DFT results

Q: What does HSE06+rVV10 on r²SCAN+rVV10 geometries give for one Ti atom on suspended single-layer 1T-TiS₂ with a closest-spaced pair of V_S, one per face (remark: not checked against measurements; the empty opening is metastable)?
A: The penetration barrier through the sheet from the most stable site is 0.99 eV.

Q: What does r²SCAN+rVV10 give for one Rh atom on free-standing monolayer 1H-WS2 with one W vacancy (remark: not checked against measurements; leaving the opening costs more)?
A: The penetration barrier through the sheet from the most stable site is 3.78 eV.

Task: estimate the r²SCAN+rVV10 result for isolated Mg atom on a suspended pristine InSe monolayer (remark: not checked against measurements; may not be converged).
Answer: penetration barrier through the sheet from the most stable site 1.55 eV

Task: estimate the RPBE on r²SCAN+rVV10 geometries result for GaS monolayer, free-standing, with one top-side S point vacancy and one Zn atom (remark: not checked against measurements; a lower state that displaces an atom of the sheet isn't counted).
Answer: penetration barrier through the sheet from the most stable site 1.08 eV